Computed values

| crystal | space group | functional | total magnetic moment per atom [μ_B/atom] |
|---|---|---|---|
| 2H-vanadium disulfide | P6_3/mmc | PBE+D3(BJ) | 0.26 |